First-principles data

| compound | symmetry | theory | volume per atom [Å³/atom] |
|---|---|---|---|
| FeRh₉Ga₂ | P4/mmm | r²SCAN | 13.7 |
| Sr₃Lu₂O₅Br₂ | I4/mmm | r²SCAN | 19.1 |
| CsIrZnH6 | P312 | r²SCAN | 13.5 |
| La4PTeS2 | P2/m | r2SCAN+rVV10 | 27.9 |
| Sr₂Au₂BiSb | P6̄m2 | r2SCAN+rVV10 | 28.5 |
| NaScTe₄ | P4/nbm | r2SCAN+rVV10 | 28.7 |
| Sc₃Hf₂ZrN₆ | C2/m | r²SCAN | 11.6 |
| Zn₃Cr₄PaO₁₂ | Im3̄ | r2SCAN+U | 10.0 |
| Ba₃Sr₃Sb₄As₂ | P6̄2m | r2SCAN+rVV10 | 37.8 |
| Y₄Pt₉Al₂₄ | P1̄ | r²SCAN | 16.9 |
| Tl₃Tm₃PaS₈ | R3̄m | r2SCAN+rVV10 | 26.9 |
| Zr₃Ni | P4/mmm | r²SCAN | 19.6 |